{"compound": "an O vacancy near the interface of amorphous Al2O3 on amorphous In3GaZn2O8", "system": "2.6 Å into the amorphous In3GaZn2O8 from interface 1", "method": "TASK", "remark": "one site in one model; a metastable level in HSE06; the glass itself may hold the carrier; the same calculation in HSE06 missed its lab check", "transition level above valence band of amorphous In3GaZn2O8 (+1/0) [eV]": 1.27}
{"compound": "interstitial H near the interface of amorphous HfO2 on amorphous In3GaZn2O8", "system": "3.0 Å into the amorphous In3GaZn2O8 from interface 1, bonded to 1 O at charge +1, bonded to 1 Ga + 1 In at charge -1", "method": "r2SCAN meta-GGA", "remark": "one site in one model; one charge is only metastable; the same calculation in HSE06 missed its lab check", "transition level above valence band of amorphous In3GaZn2O8 (+1/0) [eV]": 4.08, "transition level above valence band of amorphous In3GaZn2O8 (+1/-1) [eV]": 2.33}